DFT results

At the DFT-r2SCAN level, an In atom (bonded to 6 O; 3.40 Å from the defect) at interstitial H (charge -1; as a hydroxyl; nearest metals Zn at 2.3 Å, Zn at 2.4 Å, Zn at 2.5 Å, In at 2.8 Å and Zn at 3.0 Å) in amorphous InZnO_x (In/Zn = 1/2) (remark: not checked against measurements; a learned potential made the glass; metals trap two of the electrons, and in HSE06 such forms are almost never as stable as charge +1; without the cell's charged background, about 0.2 eV higher per unit of positive charge; with the core hole its sign may differ) shows an In 1s XPS binding energy shift (initial-state approximation) referenced to the mean of all In sites in the defect-free film of -0.41 eV and an initial-state In 1s core-level shift (CLS) from the same atom's binding energy in the pristine structure of -0.11 eV.